With HSE06+D3(BJ)//r2SCAN+rVV10, we obtain for the Rh_n cluster (n = 4) adsorbed on a 1T-phase SnS2 monolayer (lowest-energy isomer identified, without surface reaction) (remark: the same calculation in r2SCAN+rVV10 missed its lab check; rests on an intact structure that is metastable against reacting with the surface; the flat form isn't level) a binding energy per atom relative to isolated adatoms (positive = bound) of -0.61 eV, an energy released per atom on forming the adsorbed cluster from free gas-phase atoms (positive if exothermic) of 3.64 eV and an energy cost of dividing into two surface-bound clusters with 2 and 2 atoms of -0.07 eV.